Computed values

crystal & symmetry & theory & calculated VBM–CBM gap [eV] \\
\hline
RbCsO & #216 & LAK & 1.68 \\
MgScPtRh & #216 & HISS & 0.00 \\